compound & space group & theory & remark & result \\
\hline
monoclinic YCuMgTe$_3$ & P2$_1$/m, No. 11 & r2SCAN + SOC & The undoped crystal's own electrons and holes change the coefficient by 10 μV/K or more up to 10¹⁸ per cm³ at 600 K and up to 10¹⁹ at 900 K, and the second set's often at heavier doping and lower temperature too. Those values hang on the gap, and on giving electrons and holes the same relaxation time. r2SCAN usually makes a gap too narrow. HSE06 gives these bands a gap of 0.88 eV & undoped Seebeck coefficient along the third-best conducting direction at 900 K -8 μV/K \\
monoclinic ordered Hf$_{0.5}$Zr$_{0.5}$S$_3$ & Pm, No. 6 & HSE06 + SOC & - & thermopower S (undoped, best-conducting direction, 900 K) -285 μV/K; 900 K undoped thermopower along the axis of second-highest σ -385 μV/K; undoped Seebeck coefficient along the third-best conducting direction at 900 K 1088 μV/K \\
6-manganese tetraphosphide & P-1, No. 2 & r2SCAN + SOC & The undoped crystal's own electrons and holes change the coefficient by 10 μV/K or more up to 10¹⁸ per cm³ at 600 K and up to 10¹⁹ at 900 K, and the second set's often at heavier doping and lower temperature too. Those values hang on the gap, and on giving electrons and holes the same relaxation time. r2SCAN usually makes a gap too narrow & thermopower S (undoped, best-conducting direction, 300 K) 236 μV/K; 300 K undoped thermopower along the axis of second-highest σ 482 μV/K; 900 K undoped thermopower along the axis of second-highest σ 16 μV/K \\
monoclinic BaSnS$_2$ & P2$_1$/c, No. 14 & r2SCAN + SOC & - & Seebeck coefficient at zero doping and T = 900 K -226 μV/K \\
orthorhombic tetraindium tritelluride (In$_4$Te$_3$) & Pnnm, No. 58 & r2SCAN + SOC & The undoped crystal's own electrons and holes change the coefficient by 10 μV/K or more up to 10¹⁸ per cm³ at 600 K and up to 10¹⁹ at 900 K, and the second set's often at heavier doping and lower temperature too. Those values, of which some even have their sign reversed, hang on the gap, and on giving electrons and holes the same relaxation time. r2SCAN usually makes a gap too narrow. HSE06 gives these bands a gap of 0.44 eV & S$_b$ (undoped, 900 K) -13 μV/K \\
rhombohedral KYTe$_2$ & R-3m, No. 166 & r2SCAN + SOC & - & intrinsic a-axis thermopower at 600 K 146 μV/K; thermopower S (undoped, c direction, 600 K) -769 μV/K \\
monoclinic In$_2$Te$_2$S & C2/m, No. 12 & r2SCAN + SOC & - & thermopower S (undoped, best-conducting direction, 600 K) -522 μV/K \\
Ca5Te4Se & Immm & HSE06 + SOC & - & intrinsic a-axis thermopower at 900 K -178 μV/K; S$_b$ (undoped, 900 K) -364 μV/K; thermopower S (undoped, c direction, 900 K) -396 μV/K \\
monoclinic Ir$_4$Si$_5$ & P2$_1$/m, No. 11 & HSE06 + SOC & - & thermopower S (undoped, best-conducting direction, 900 K) 0 μV/K \\
hexagonal GST147 & - & HSE06 + SOC & - & Seebeck coefficient at zero doping and T = 300 K 19 μV/K \\
orthorhombic ScNbCo$_2$Bi$_2$ & Pmn2$_1$, No. 31 & HSE06 + SOC & - & Seebeck coefficient at zero doping and T = 900 K -8 μV/K \\
monoclinic La$_4$N$_2$Se$_2$S & C2/m, No. 12 & r2SCAN + SOC & The undoped crystal's own electrons and holes change the coefficient by 10 μV/K or more up to 10¹⁸ per cm³ at 900 K, and the second set's often at heavier doping and lower temperature too. Those values hang on the gap, and on giving electrons and holes the same relaxation time. r2SCAN usually makes a gap too narrow. HSE06 gives these bands a gap of 1.62 eV & Seebeck coefficient at zero doping and T = 600 K 11 μV/K \\
cubic Yb$_4$Mg$_4$Fe$_3$H$_{22}$ & P-43m, No. 215 & HSE06 + SOC & The holes are so heavy that they may hop rather than move in bands, which the calculation assumes & Seebeck coefficient at zero doping and T = 900 K -776 μV/K \\
PtGeS3 & C2/m & HSE06 + SOC & - & thermopower S (undoped, best-conducting direction, 900 K) -719 μV/K \\
orthorhombic Ca$_5$Ga$_2$Sb$_6$ & Pbam, No. 55 & HSE06 + SOC & - & thermopower S (undoped, c direction, 900 K) -3 μV/K \\
hexagonal Sb2Te & P-3m1 & r2SCAN + SOC & The undoped crystal's own electrons and holes change the coefficient by 10 μV/K or more up to 10¹⁹ per cm³ at 300 K, up to 10²⁰ at 600 K and up to 10²⁰ at 900 K, and the second set's often at heavier doping and lower temperature too. Those values, of which some even have their sign reversed, hang on the gap, and on giving electrons and holes the same relaxation time. r2SCAN can close a real gap & intrinsic a-axis thermopower at 300 K 51 μV/K; intrinsic a-axis thermopower at 600 K 15 μV/K; intrinsic a-axis thermopower at 900 K -11 μV/K; thermopower S (undoped, c direction, 900 K) -37 μV/K \\
tetragonal platinum monoxide (PtO) & P4$_2$/mmc, No. 131 & HSE06 + SOC & - & intrinsic a-axis thermopower at 600 K 445 μV/K; intrinsic a-axis thermopower at 900 K 277 μV/K; thermopower S (undoped, c direction, 600 K) -610 μV/K; thermopower S (undoped, c direction, 900 K) -507 μV/K \\
Ag3AsSe4 & I-42m & HSE06 + SOC & - & Seebeck coefficient at zero doping and T = 300 K -726 μV/K; Seebeck coefficient at zero doping and T = 600 K -342 μV/K; Seebeck coefficient at zero doping and T = 900 K -215 μV/K \\
tetragonal Zn$_2$SnSiP$_4$ & I-4, No. 82 & HSE06 + SOC & - & thermopower S (undoped, c direction, 900 K) 66 μV/K \\
TiCoBi & F-43m & HSE06 + SOC & - & Seebeck coefficient at zero doping and T = 600 K 77 μV/K; Seebeck coefficient at zero doping and T = 900 K 30 μV/K \\
HgCd3S4 & Pmn21 & r2SCAN + SOC & - & intrinsic a-axis thermopower at 600 K -733 μV/K; S$_b$ (undoped, 600 K) -730 μV/K; thermopower S (undoped, c direction, 600 K) -783 μV/K \\
monoclinic Ta$_2$PdS$_6$ & C2/m, No. 12 & r2SCAN + SOC & The undoped crystal's own electrons and holes change the coefficient by 10 μV/K or more up to 10²⁰ per cm³ at 300 K, up to 10²⁰ at 600 K and up to 10²⁰ at 900 K, and the second set's often at heavier doping and lower temperature too. Those values, of which some even have their sign reversed, hang on the overlap, and on giving electrons and holes the same relaxation time. r2SCAN can close a real gap. HSE06 gives these bands a gap of 0.32 eV & 300 K undoped thermopower along the axis of second-highest σ -7 μV/K; 600 K undoped thermopower along the axis of second-highest σ 10 μV/K; 900 K undoped thermopower along the axis of second-highest σ 4 μV/K \\
LaInS3 & Pnma & r2SCAN + SOC & The undoped crystal's own electrons and holes change the coefficient by 10 μV/K or more up to 10¹⁸ per cm³ at 900 K, and the second set's often at heavier doping and lower temperature too. Those values hang on the gap, and on giving electrons and holes the same relaxation time. r2SCAN usually makes a gap too narrow. HSE06 gives these bands a gap of 1.79 eV & intrinsic a-axis thermopower at 600 K 74 μV/K; S$_b$ (undoped, 600 K) -481 μV/K; thermopower S (undoped, c direction, 600 K) -1092 μV/K \\
Ba3Te2S & P-3m1 & HSE06 + SOC & - & Seebeck coefficient at zero doping and T = 900 K -568 μV/K \\
hexagonal tungsten(IV) selenide (WSe$_2$) & P-6m2, No. 187 & HSE06 + SOC & - & intrinsic a-axis thermopower at 900 K 18 μV/K; thermopower S (undoped, c direction, 900 K) -718 μV/K \\
BiInS2 & C2/c & r2SCAN + SOC & The undoped crystal's own electrons and holes change the coefficient by 10 μV/K or more up to 10²¹ per cm³ at 300 K, up to 10²¹ at 600 K and up to 10²¹ at 900 K, and the second set's often at heavier doping and lower temperature too. Those values, of which some even have their sign reversed, hang on the overlap, and on giving electrons and holes the same relaxation time. r2SCAN can close a real gap. HSE06 gives these bands no gap & Seebeck coefficient at zero doping and T = 300 K -1 μV/K \\
trigonal Ba$_3$Bi$_2$MgO$_9$ & P-3m1, No. 164 & HSE06 + SOC & - & Seebeck coefficient at zero doping and T = 600 K -500 μV/K; Seebeck coefficient at zero doping and T = 900 K -326 μV/K \\
monoclinic NiHf$_2$S$_4$ & Cm, No. 8 & HSE06 + SOC & - & Seebeck coefficient at zero doping and T = 600 K -64 μV/K; Seebeck coefficient at zero doping and T = 900 K -61 μV/K \\
LaCuSi & P63/mmc & r2SCAN + SOC & The undoped crystal's own electrons and holes change the coefficient by 10 μV/K or more up to 10²¹ per cm³ at 300 K, up to 10²¹ at 600 K and up to 10²¹ at 900 K, and the second set's often at heavier doping and lower temperature too. Those values, of which some even have their sign reversed, hang on the overlap, and on giving electrons and holes the same relaxation time. r2SCAN can close a real gap. HSE06 gives these bands no gap & Seebeck coefficient at zero doping and T = 300 K -9 μV/K; Seebeck coefficient at zero doping and T = 600 K -15 μV/K; Seebeck coefficient at zero doping and T = 900 K -16 μV/K \\
hexagonal Ti$_2$CS & P6$_3$/mmc, No. 194 & r2SCAN + SOC & The undoped crystal's own electrons and holes change the coefficient by 10 μV/K or more up to 10²¹ per cm³ at 300 K, up to 10²¹ at 600 K and up to 10²¹ at 900 K, and the second set's often at heavier doping and lower temperature too. Those values hang on the overlap, and on giving electrons and holes the same relaxation time. r2SCAN can close a real gap & intrinsic a-axis thermopower at 300 K -19 μV/K; intrinsic a-axis thermopower at 600 K -23 μV/K; thermopower S (undoped, c direction, 300 K) -27 μV/K; thermopower S (undoped, c direction, 600 K) -41 μV/K; thermopower S (undoped, c direction, 900 K) -48 μV/K \\
triclinic CuC$_2$NH$_2$Br & P-1, No. 2 & HSE06 + SOC & - & thermopower S (undoped, best-conducting direction, 900 K) 892 μV/K; 900 K undoped thermopower along the axis of second-highest σ -1132 μV/K; undoped Seebeck coefficient along the third-best conducting direction at 900 K -442 μV/K \\
orthorhombic Cu$_2$CdSnTe$_2$S$_2$ & Fmm2, No. 42 & HSE06 + SOC & - & Seebeck coefficient at zero doping and T = 300 K -442 μV/K; Seebeck coefficient at zero doping and T = 600 K -237 μV/K; Seebeck coefficient at zero doping and T = 900 K -162 μV/K \\